{"formula": "InGaAs2", "sg": "Cm, no. 8", "case": "uniaxial [010] strain of +1.6%", "xc": "DFT-PBEsol", "remark": "doubtful: the gap is so narrow that the bands may be crossed or inverted", "calculated band gap [eV]": 0.02, "experimental value": "Ga0.5In0.5As (alloy): band gap 0.8 eV (polycrystal, 100 K, direct, n = 5e16 to 2.5e18 cm-3, photoconductivity)"}
{"formula": "Ga2S2Se", "sg": "Imm2", "case": "-1.2% biaxial strain in the (100) plane", "xc": "GW (G₀W₀@PBE)", "calculated band gap [eV]": 1.64}
{"formula": "Cd2GeSiO6", "sg": "R3, no. 146", "case": "uniaxial [0001] strain of +2.4%", "xc": "DFT-HSE06", "calculated band gap [eV]": 3.60}
{"formula": "InS", "sg": "F-43m, no. 216", "case": "at a pressure of 1.5 GPa", "xc": "PBE+D3(BJ)", "calculated band gap [eV]": 0.00, "experimental value": "InS (orthorhombic, Pnnm) at ambient pressure: band gap 1.9 eV"}
{"formula": "Ta2PSbS2", "sg": "Cm", "case": "+1.5% shear strain between [010] and [100]", "xc": "PW91", "calculated band gap [eV]": 0.00}
{"formula": "SnSi5C6", "sg": "P3m1", "xc": "RPBE", "calculated band gap [eV]": 0.77}
{"formula": "Pb2ZrTiO6", "sg": "Pmm2, no. 25", "case": "+1% biaxial strain parallel to (010)", "xc": "DFT-r2SCAN", "calculated band gap [eV]": 2.71}
{"formula": "NiAs-type PtSb", "case": "ε_biax = +2% in the (11-20) plane, all other strains zero", "xc": "LDA (VWN)", "calculated band gap [eV]": 0.00, "experimental value": "unstrained PtSb (B8_1, P63/mmc): band gap 0 eV (a metal, no gap)"}
{"formula": "tetragonal SnP", "xc": "DFT-r2SCAN", "calculated band gap [eV]": 0.00}
{"formula": "SrPbTi2O6", "sg": "Pmm2, no. 25", "case": "+1.5% shear, axes [001] and [100]", "xc": "HSEsol", "calculated band gap [eV]": 3.36, "experimental value": "Pb0.5Sr0.5TiO3 (alloy): optical gap 3.55 eV (film)"}
{"formula": "TaVN", "sg": "P3m1, no. 156", "xc": "DFT-PBE", "calculated band gap [eV]": 0.00}
{"formula": "Ti2SSe3", "case": "atomically thin sheet, in-plane uniaxial ε = -0.75%, ⊥ shortest lattice translation", "xc": "DFT-r2SCAN", "calculated band gap [eV]": 0.00}
{"formula": "LaYAl2O6", "sg": "Imm2", "xc": "DFT-PBEsol", "calculated band gap [eV]": 4.13}
{"formula": "AuGaSbCl", "sg": "R3m, no. 160", "case": "at a pressure of 1.5 GPa", "xc": "DFT-PBEsol", "calculated band gap [eV]": 0.00}
{"formula": "AlBN2", "sg": "P-6m2", "xc": "DFT-HSE06", "calculated band gap [eV]": 4.20}
{"formula": "Al6Se5S", "case": "atomically thin sheet, biaxial in-plane strain ε = +0.5%", "xc": "HSEsol", "calculated band gap [eV]": 2.71}
{"formula": "YTaO4", "sg": "P-4m2, no. 115", "xc": "DFT-HSE06", "calculated band gap [eV]": 3.94, "experimental value": "YTaO4 (phase not stated): optical gap 5.0 eV (luminescence excitation spectrum)"}
{"formula": "HfZr2GeO8", "sg": "Amm2, no. 38", "xc": "PBE0@PBE", "calculated band gap [eV]": 4.96}
{"formula": "L12 Pt3Ag", "sg": "Pm-3m, no. 221", "xc": "LAK", "calculated band gap [eV]": 0.00}
{"formula": "AgVOSe", "sg": "Pmm2, no. 25", "xc": "DFT (LDA)", "calculated band gap [eV]": 0.00}
{"formula": "beta-GaS", "sg": "P6_3/mmc, no. 194", "case": "P63/mmc symmetry prior to optimization", "xc": "HSE06@PBE", "calculated band gap [eV]": 2.23, "experimental value": "band gap 2.5 eV"}
{"formula": "Mg3Y2As4", "sg": "P-43m, no. 215", "case": "+1.5% biaxial strain parallel to (001)", "xc": "HSE06@PBE", "calculated band gap [eV]": 1.95}
{"formula": "InHfN2F", "sg": "P-6m2, no. 187", "case": "lattice parameters set to GaHfN2F values", "xc": "DFT (LDA)", "calculated band gap [eV]": 1.04}
{"formula": "GeSi5N8", "sg": "Pm, no. 6", "xc": "LAK", "calculated band gap [eV]": 4.86}
{"formula": "In2GaAlS6", "sg": "P-6m2, no. 187", "case": "at a pressure of 2 GPa", "xc": "DFT-PBEsol", "calculated band gap [eV]": 0.48}
{"formula": "HfTiS4", "sg": "Pmmn, no. 59", "xc": "revTPSS", "calculated band gap [eV]": 0.55}
{"formula": "MgCdSe2", "sg": "R3m", "case": "on the lattice of MgZnSe2", "xc": "r2SCAN0", "calculated band gap [eV]": 3.80}
{"formula": "KBeSb", "sg": "P6_3mc, no. 186", "xc": "HSE06@PBE", "calculated band gap [eV]": 1.18}
{"formula": "Bi2OTe2", "sg": "P4/nmm, no. 129", "case": "lattice parameters set to Bi2OSe2 values", "xc": "HSE06@PBE", "calculated band gap [eV]": 0.56}
{"formula": "rutile SnO2", "sg": "P4_2/mnm, no. 136", "case": "at a pressure of 4 GPa", "xc": "PBE0@PBE", "calculated band gap [eV]": 3.67, "experimental value": "SnO2 (P42/mnm): band gap 3.7 eV (n-type)"}
{"formula": "SrCaRu2O6", "sg": "Imm2", "xc": "HSEsol", "calculated band gap [eV]": 0.00}
{"formula": "KSn2Cl5", "sg": "I4/mcm, no. 140", "xc": "DFT-HSE06", "calculated band gap [eV]": 3.90}